Computed values

The shifted antiphase boundary (APB) on the (110) plane of gallium arsenide [F-43m, cubic] (with a lateral rigid-body shift off the ideal structure, periodically repeated every 30 Å) was studied in HSE06 on r2SCAN geometries (remark: not checked against measurements; a shift away from the gap comes only from the repetition), where its computed narrowing of the energy gap E<sub>g</sub> equals 0.135 eV, its valence band edge shift with respect to the perfect crystal equals 0.159 eV and its conduction band offset relative to the perfect crystal (positive upward) equals 0.024 eV.
The APB on (110) in gallium phosphide [F-43m, cubic] (laterally shifted from the ideal geometry, under 2% biaxial tension in the fault plane, 28 Å between periodic faults) was studied in TASK on r2SCAN geometries (remark: not checked against measurements), where its computed narrowing of the energy gap E<sub>g</sub> equals 0.596 eV, its valence band edge shift with respect to the perfect crystal equals 0.429 eV and its conduction band offset relative to the perfect crystal (positive upward) equals -0.167 eV.